Calculated properties

* SrPbO2 (C2/c): a fit to the RPA's screening (on r2SCAN's bands) range-separation parameter 1.30 Å⁻¹
* NaAlO₂ (Pna2₁): a fit to the RPA's screening (on r2SCAN's bands) range-separation parameter 1.34 Å⁻¹
* Sb₂F₇ (P2₁/m): a fit to the RPA's screening (on r2SCAN's bands) range-separation parameter 1.32 Å⁻¹
* LiMoS₂ (P1̄): a fit to the RPA's screening (on r2SCAN's bands) range-separation parameter 1.36 Å⁻¹
* ZnTe (P6422): a fit to the RPA's screening (on r2SCAN's bands) range-separation parameter 1.21 Å⁻¹
* YSc₂N₃ (P3̄m1): a fit to the RPA's screening (on r2SCAN's bands) range-separation parameter 1.44 Å⁻¹
* HgZn₄TeSe₄ (Imm2): a fit to the RPA's screening (on r2SCAN's bands) range-separation parameter 1.19 Å⁻¹
* In₇SbAs₈S₃₂ (I4̄): a fit to the RPA's screening (on r2SCAN's bands) range-separation parameter 1.20 Å⁻¹
* BeZnSi₂P₄ (I4̄): a fit to the RPA's screening (on r2SCAN's bands) range-separation parameter 1.27 Å⁻¹
* CsSbSe₂ (P1̄): a fit to the RPA's screening (on r2SCAN's bands) range-separation parameter 1.14 Å⁻¹
* AgZnGaTe₃ (I4̄2d): a fit to the RPA's screening (on r2SCAN's bands) range-separation parameter 1.16 Å⁻¹
* CuInSiSe₄ (I4̄): a fit to the RPA's screening (on r2SCAN's bands) range-separation parameter 1.20 Å⁻¹
* KAsSe₂ (Cc): a fit to the RPA's screening (on r2SCAN's bands) range-separation parameter 1.15 Å⁻¹
* Tl₂SnO₃ (Pnma): a fit to the RPA's screening (on r2SCAN's bands) range-separation parameter 1.26 Å⁻¹
* Ag₂HgGeTe₂Se₂ (C2): a fit to the RPA's screening (on r2SCAN's bands) range-separation parameter 1.17 Å⁻¹
* Ba3SnO5 (I4/mcm): a fit to the RPA's screening (on r2SCAN's bands) range-separation parameter 1.35 Å⁻¹
* BaTa6O16 (Amm2): a fit to the RPA's screening (on r2SCAN's bands) range-separation parameter 1.35 Å⁻¹